Calculated properties

Q: What does r2SCAN+rVV10 shifted to the HSE06 gap give for Cs4La3ErS8 in R-3m (remark: 4f levels left out)?
A: The direct absorption onset at α = 1 μm⁻¹ is 3.39 eV, the calculated blueshift of the absorption onset from the bandgap is 0.20 eV, the direct absorption onset at α = 10 μm⁻¹ is 3.69 eV, the direct absorption coefficient at 589 nm is 0.00 per μm and the ideal solar cell efficiency for a 0.5 μm thick absorber with direct absorption only is 1.7 %.

Task: estimate the r2SCAN+U shifted to the HSE06 gap result for rhombohedral CoZrF$_6$.
Answer: direct absorption onset at α = 1 μm⁻¹ 6.00 eV, calculated blueshift of the absorption onset from the bandgap 0.89 eV, direct absorption onset at α = 10 μm⁻¹ 6.22 eV, direct absorption coefficient at 589 nm 0.00 per μm and ideal solar cell efficiency for a 0.5 μm thick absorber with direct absorption only 0.0 %

Task: estimate the r2SCAN+rVV10 shifted to the HSE06 gap result for C$_2$H$_6$ClN$_5$ in P2$_1$2$_1$2$_1$, no. 19.
Answer: direct absorption onset at α = 1 μm⁻¹ 5.14 eV, calculated blueshift of the absorption onset from the bandgap 0.09 eV, direct absorption onset at α = 10 μm⁻¹ 5.16 eV, direct absorption coefficient at 589 nm 0.00 per μm and ideal solar cell efficiency for a 0.5 μm thick absorber with direct absorption only 0.0 %

Q: What does r2SCAN+U shifted to the HSE06 gap give for Li$_2$FeF$_5$ in C2/c, no. 15?
A: The direct absorption onset at α = 1 μm⁻¹ is 5.05 eV, the calculated blueshift of the absorption onset from the bandgap is 0.09 eV, the direct absorption onset at α = 10 μm⁻¹ is 5.72 eV, the direct absorption coefficient at 589 nm is 0.00 per μm and the ideal solar cell efficiency for a 0.5 μm thick absorber with direct absorption only is 0.0 %.